Calculations on monoclinic WSeTe [Cm, #8] with rVV10 yield a computed bandgap of 0.60 eV.
Calculations on tetragonal EuAl₂GaSi [I4mm, #107] with hybrid DFT (HSE06) yield a computed bandgap of 0.00 eV.